At the transition-state theory on r²SCAN+rVV10 level, the reaction Mo(MeCp)(CO)2(NO) → Mo(MeCp)(CO)(NO)* + CO (Mo(MeCp)(CO)2(NO) = dicarbonyl(methylcyclopentadienyl)(nitrosyl)molybdenum) at a full inhibitor layer of bis(dimethylamino)dimethylsilane (bound by SiMe2(NMe2)2 + H* → SiC4H12N* + C2H7N; 1.8 per nm²), less one molecule per cell, on a-Al2O3 (7.2 OH/nm²) (lateral cell area 1.11 nm², under 10 Pa of gas) (remark: not checked against measurements; an unconfirmed saddle; one patch of a glass that a learned potential made; the slab has a lower form; with estimated vibrations) shows a Arrhenius activation energy of the reaction from the adsorbed state (250 °C) of 1.38 eV, a log10 of the prefactor of the reaction from the adsorbed state in s⁻¹ (250 °C) of 13.1, a log10 of the rate constant of the reaction from the adsorbed state in s⁻¹ (250 °C) of -0.2, a log10 of the reverse rate constant in s⁻¹ (250 °C) of 5.7 and a log10 of the reaction probability per collision (250 °C) of -9.6.
According to transition-state theory on ωB97M-V//r²SCAN+rVV10, the reaction O-H* + HfCp2Cl2 → O-Hf(C5H5)2Cl* + HCl (HfCp2Cl2 = dichlorobis(cyclopentadienyl)hafnium) at a full inhibitor layer of bis(dimethylamino)dimethylsilane (bound by SiMe2(NMe2)2 + H* → SiC4H12N* + C2H7N; 2.1 per nm²), less one molecule per cell, on a-SiO2 (4.1 OH/nm²) (lateral cell area 1.45 nm², under 10 Pa of gas) (remark: not checked against measurements; one patch of a glass that a learned potential made; the reference layer relaxed to a lower form; the slab has a lower form; with estimated vibrations) has a Arrhenius activation energy of the reaction from the adsorbed state (250 °C) of 1.11 eV, a log10 of the rate constant of the reaction from the adsorbed state in s⁻¹ (250 °C) of 1.0, a log10 of the reverse rate constant in s⁻¹ (250 °C) of 7.3 and a log10 of the reaction probability per collision (250 °C) of -8.3.